Calculated properties

## P2 Ru3 Ti1(010) surface in Pmc21, no. 26, 20.4 Å film
rMS-RPBEl results
remark: doubtful: it includes the strain energy of another functional's geometry
surface energy per unit area: 2.30 J m⁻²